* MoₓW₁₋ₓTe₂ (x = 0.5)/ZrS₂ heterobilayer: r2SCAN+rVV10 with HSE06 band edges (remark: unreliable, as it has next to no gap) conduction band offset ΔEc (positive if lower in ZrS₂) 1.176 eV
* 1L ZrNCl supported on MoSi₂(110): r2SCAN+rVV10 unrelaxed W_sep 0.389 J m⁻², equilibrium interlayer distance deq 3.309 Å, WF of the contact 4.191 eV, VL shift on addition of the two-dimensional layer 0.519 eV
* W(100) [Im3̄m]/MgO(100) [Fm3̄m] interface: r2SCAN+rVV10 (remark: this method failed a lab check: work of separation) interfacial work of separation 0.96 J m⁻²
* SrS₂(112) [I4/mcm]/RbHoS₂(101̄4) [R3̄m] interface: r2SCAN+rVV10 interfacial work of separation 0.68 J m⁻², minimum distance across the interface d_min 2.76 Å, interfacial dipole shift 0.31 eV